Calculated properties

| compound | system | functional | remark | standard Gibbs energy change at 25 °C [kJ/mol] |
|---|---|---|---|---|
| the aqueous conversion of [Hg(C2H3N3)(H2O)5]²⁺ (octahedral, singlet, ligand bound by 1 ring N, protonated at ring N) to [Hg(C2H3N3)(H2O)3]²⁺ (tetrahedral, singlet, ligand bound by 1 ring N, protonated at ring N) | balanced by liquid water; ligand, in any protonation state: 1,2,4-triazole | LC-ωPBE-D3(BJ)/SMD//B3LYP-D4 with no outer waters | not checked against measurements | -11.8 |
| conversion of singlet distorted octahedral [Zr(NH3)(OH)4(H2O)] to singlet trigonal bipyramidal [Zr(NH3)(OH)4] in aqueous solution | balanced by liquid water | ωB97M-V/SMD//B3LYP-D4 with no outer waters | not checked against measurements | 6.4 |
| aqueous conversion of [TiO(C3H4O4)(H2O)4]²⁺ (distorted octahedral, singlet, ligand bound by 1 carboxyl O, protonated at carboxyl O ×2) to [Ti(C3H3O4)(OH)(H2O)3]²⁺ (octahedral, singlet, ligand bound by 2 carboxyl O, protonated at carboxyl O) | balanced by liquid water; ligand, in any protonation state: malonate | PBE0-D3(BJ)/SMD//B3LYP-D4 with no outer waters | not checked against measurements | 3.9 |
| aqueous conversion of [Sb(H2SiO4)(OH)2(H2O)]⁻ (seesaw, singlet, ligand bound by 1 O, protonated at O ×2) to [Sb(H3SiO4)(OH)3]⁻ (seesaw, singlet, ligand bound by 1 O, protonated at O ×3) | balanced by liquid water; ligand, in any protonation state: silicate | LC-ωPBE-D3(BJ)/SMD//B3LYP-D4 with no outer waters | not checked against measurements | -5.2 |
| aqueous conversion of [Co(C2H2N3)(H2O)5]⁺ (octahedral, quartet, ligand bound by 1 ring N) to [Co(C2H2N3)(H2O)4]⁺ (trigonal bipyramidal, quartet, ligand bound by 1 ring N) | balanced by liquid water; ligand, in any protonation state: 1,2,3-triazole | LC-ωPBE-D3(BJ)/SMD//B3LYP-D4 with no outer waters | not checked against measurements | 7.5 |
| aqueous conversion of [Fe(NO3)3(H2O)2] (pentagonal bipyramidal, sextet, ligand bound by 5 O) to [Fe(NO3)3(H2O)3] (pentagonal bipyramidal, sextet, ligand bound by 4 O) | balanced by liquid water; ligand, in any protonation state: nitrate | ωB97M-V/SMD//B3LYP-D4 with no outer waters | not checked against measurements | 16.4 |
| aqueous conversion of [RuO2F2(OH)]⁻ (trigonal bipyramidal, triplet) to [RuO2F2(OH)]⁻ (trigonal bipyramidal, singlet) | - | LC-ωPBE-D3(BJ)/SMD//B3LYP-D4 with no outer waters | not checked against measurements | 17.1 |
| aqueous conversion of C4H5O6⁻ (singlet, protonated at alcohol O ×2 and carboxyl O) to C4H5O6⁻ (singlet, closed by a hydrogen bond from an acidic OH to another of its oxygens, protonated at alcohol O ×2 and carboxyl O) | ligand, in any protonation state: L-tartrate | ωB97M-V/SMD//B3LYP-D4 with 12 explicit outer waters and a learned potential's vibrations | not checked against measurements; unsure by about 10 kJ/mol | 14.0 |
| aqueous conversion of [In(NO3)3(H2O)3] (octahedral, singlet, ligand bound by 3 O) to [In(NO3)3(H2O)2] (pentagonal bipyramidal, singlet, ligand bound by 5 O) | balanced by liquid water; ligand, in any protonation state: nitrate | LC-ωPBE-D3(BJ)/SMD//B3LYP-D4 with no outer waters | not checked against measurements | -3.3 |
| aqueous conversion of [Pb(NO3)2(H2O)2] (roughly pentagonal pyramidal, singlet, ligand bound by 4 O) to [Pb(NO3)2(H2O)] (square pyramidal, singlet, ligand bound by 4 O) | balanced by liquid water; ligand, in any protonation state: nitrate | r2SCAN-D4/SMD//B3LYP-D4 with no outer waters | not checked against measurements; a structure keeps a stray imaginary mode | 3.2 |
| aqueous conversion of [Ta(C6H5O)(OH)4(H2O)] (octahedral, singlet, ligand bound by 1 phenolic O) to [Ta(C6H5O)(OH)4] (trigonal bipyramidal, singlet, ligand bound by 1 phenolic O) | balanced by liquid water; ligand, in any protonation state: phenolate | PBE0-D3(BJ)/SMD//B3LYP-D4 with no outer waters | not checked against measurements | 12.1 |
| aqueous conversion of [Cu(C3H5NO2S)(H2O)]⁻ (distorted T-shaped, singlet, ligand bound by 1 amine N and 1 thiol S) to [Cu(C3H6NO2S)(OH)]⁻ (linear, singlet, ligand bound by 1 thiol S, protonated at amine N) | balanced by liquid water; ligand, in any protonation state: L-cysteinate | LC-ωPBE-D3(BJ)/SMD//B3LYP-D4 with no outer waters | not checked against measurements | -2.2 |
| aqueous conversion of [CeF4(H2O)4] (dodecahedral, singlet) to [CeF4(H2O)2] (octahedral, singlet) | balanced by liquid water | r2SCAN-D4/SMD//B3LYP-D4 with no outer waters | not checked against measurements | -4.9 |
| aqueous conversion of [Zr(HPO4)(OH)2(H2O)3] (pentagonal bipyramidal, singlet, ligand bound by 2 phosphoryl O, protonated at phosphoryl O) to [Zr(H2PO4)(OH)3(H2O)2] (octahedral, singlet, ligand bound by 1 phosphoryl O, protonated at phosphoryl O ×2) | balanced by liquid water; ligand, in any protonation state: phosphate | PBE0-D3(BJ)/SMD//B3LYP-D4 with no outer waters | not checked against measurements | -6.2 |
| the aqueous conversion of [WO2(C2H4NO2)(C2H5NO2)(OH)] (distorted octahedral, singlet, ligand bound by 1 amine N and 2 carboxyl O, protonated at amine N) to [WO2(C2H4NO2)(C2H5NO2)(OH)(H2O)] (octahedral, singlet, ligand bound by 2 carboxyl O, protonated at amine N) | balanced by liquid water; ligand, in any protonation state: glycinate | ωB97M-V/SMD//B3LYP-D4 with no outer waters | not checked against measurements | 36.1 |
| aqueous conversion of [Ga(C2H4NO2)(H2O)4]²⁺ (octahedral, singlet, ligand bound by 1 O on N and 1 carbonyl O, protonated at amide N) to [Ga(C2H5NO2)(OH)(H2O)4]²⁺ (octahedral, singlet, ligand bound by 1 carbonyl O, protonated at O on N and amide N) | balanced by liquid water; ligand, in any protonation state: acetohydroxamate | r2SCAN-D4/SMD//B3LYP-D4 with no outer waters | not checked against measurements | 27.6 |
| the aqueous conversion of [RuF(OH)3(H2O)2] (octahedral, triplet) to [RuF(OH)3(H2O)2] (octahedral, singlet) | - | PBE0-D3(BJ)/SMD//B3LYP-D4 with no outer waters | not checked against measurements | 42.0 |
| aqueous conversion of [Ti(C6H6NO6)(OH)(H2O)] (octahedral, singlet, ligand bound by 1 amine N and 3 carboxyl O) to [Ti(C6H6NO6)(OH)(H2O)2] (pentagonal bipyramidal, singlet, ligand bound by 1 amine N and 3 carboxyl O) | balanced by liquid water; ligand, in any protonation state: nitrilotriacetate | ωB97M-V/SMD//B3LYP-D4 with 12 explicit outer waters and a learned potential's vibrations | not checked against measurements; unsure by about 10 kJ/mol | 4.0 |
| aqueous conversion of [Cr(OH)(H2O)4]⁺ (square pyramidal, quintet) to [Cr(OH)(H2O)5]⁺ (octahedral, quintet) | balanced by liquid water | LC-ωPBE-D3(BJ)/SMD//B3LYP-D4 with no outer waters | not checked against measurements | 11.1 |
| the aqueous conversion of [VO2(H2PO4)(OH)]⁻ (tetrahedral, singlet, ligand bound by 1 phosphoryl O, protonated at phosphoryl O ×2) to [VO(HPO4)(OH)2]⁻ (square pyramidal, singlet, ligand bound by 2 phosphoryl O, protonated at phosphoryl O) | balanced by liquid water; ligand, in any protonation state: phosphate | PBE0-D3(BJ)/SMD//B3LYP-D4 with no outer waters | not checked against measurements | 13.5 |
| aqueous conversion of [Hf(NH2O)(OH)(H2O)5]²⁺ (dodecahedral, singlet, ligand bound by 1 O on N and 1 amine N) to [Hf(NH2OH)(OH)2(H2O)5]²⁺ (dodecahedral, singlet, ligand bound by 1 O on N, protonated at amine N) | balanced by liquid water; ligand, in any protonation state: hydroxylamine | ωB97M-V/SMD//B3LYP-D4 with 12 explicit outer waters and a learned potential's vibrations | not checked against measurements; unsure by about 10 kJ/mol | 16.0 |
| the aqueous conversion of [Cu(C2H4NO2)(OH)(H2O)2] (square pyramidal, doublet, ligand bound by 1 amine N and 1 carboxyl O) to [Cu(C2H4NO2)(OH)(H2O)] (square planar, doublet, ligand bound by 1 amine N and 1 carboxyl O) | balanced by liquid water; ligand, in any protonation state: glycinate | PBE0-D3(BJ)/SMD//B3LYP-D4 with no outer waters | not checked against measurements | -3.6 |
| aqueous conversion of [In(C7H6N2)(H2O)5]³⁺ (octahedral, singlet, ligand bound by 1 ring N, protonated at ring N) to [In(C7H6N2)(H2O)6]³⁺ (pentagonal bipyramidal, singlet, ligand bound by 1 ring N, protonated at ring N) | balanced by liquid water; ligand, in any protonation state: benzimidazole | ωB97M-V/SMD//B3LYP-D4 with 12 explicit outer waters and a learned potential's vibrations | not checked against measurements; unsure by about 10 kJ/mol | 8.0 |
| aqueous conversion of [La(C6H4O2)(H2O)7]⁺ (capped square antiprismatic, singlet, ligand bound by 2 phenolic O) to [La(C6H4O2)(H2O)5]⁺ (capped octahedral, singlet, ligand bound by 2 phenolic O) | balanced by liquid water; ligand, in any protonation state: catecholate | LC-ωPBE-D3(BJ)/SMD//B3LYP-D4 with no outer waters | not checked against measurements | -6.6 |